Calculated properties

Zn6S2TeSe3 (P1) / GGA-PBEsol / CBM effective mass: 0.11 mₑ
PbSr7O8 (Fm-3m) / r2SCAN+rVV10 / CBM effective mass: 0.60 mₑ
Ac2Li6As3P (Cm) / r2SCAN+D3(BJ)-ATM (remark: doubtful) / CBM effective mass: 0.33 mₑ
TeS2 (C2), freestanding sheet, 1 ML / DFT-LDA / CBM effective mass: 0.62 mₑ
AgNaBeSiSe4 (I-4) / HSE / CBM effective mass: 0.20 mₑ
ZnAs2 (Pna21) / DFT-LDA (remark: doubtful) / CBM effective mass: 0.13 mₑ; vs measured: ZnAs2 (monoclinic, P21/c): electron mass 0.35 m_e
PbGeGa2F10 (C2) / HLE17 / CBM effective mass: 0.72 mₑ
GaInSe2 (P3m1), freestanding sheet, 1 ML / DFT-LDA / CBM effective mass: 0.15 mₑ
ZnCd2SeTe2 (Cmc21) / r²SCAN / CBM effective mass: 0.10 mₑ
SnZr2HfO8 (P-42m) / HSE / CBM effective mass: 1.10 mₑ
Al4AsSb3 (P3m1) / DFT-LDA (remark: doubtful: the gap is so narrow that the bands may be inverted) / CBM effective mass: 0.09 mₑ
Mo2SSe2Te (Cm), freestanding sheet, 2 layers thick / rVV10 (remark: doubtful) / CBM effective mass: 0.61 mₑ
Cd4TeSe2S (Cm) / r²SCAN / CBM effective mass: 0.10 mₑ
Cs2SnBrCl3I2 (Fmm2) / HSE / CBM effective mass: 0.46 mₑ
BiLaO3 (P21/c) / r²SCAN / CBM effective mass: 0.66 mₑ
CdCaI4 (C2/m), freestanding sheet, 1 ML / rVV10 / CBM effective mass: 0.44 mₑ
NiPdHf2Si2 (R3m) / r²SCAN (remark: doubtful) / CBM effective mass: 0.71 mₑ
GaIn3Pb2O8 (R-3m) / GGA-PBEsol / CBM effective mass: 0.75 mₑ
Sn2CaS5 (Pmmn), freestanding sheet, 1 ML / HSE06+D3(BJ) / CBM effective mass: 0.31 mₑ
MgPb2S3 (P-3m1) / DFT-LDA / CBM effective mass: 0.27 mₑ
MgTiO3 (P-1) / GGA-PBEsol / CBM effective mass: 2.47 mₑ
MgZn4Cd3S2Se2Te4 (P1) / r²SCAN / CBM effective mass: 0.13 mₑ
WFeO4Cl (P4/nmm), freestanding sheet, 2 layers thick / r²SCAN (remark: not the ground state) / CBM effective mass: 1.31 mₑ
delafossite InAgO2 (R-3m) / r²SCAN / CBM effective mass: 0.32 mₑ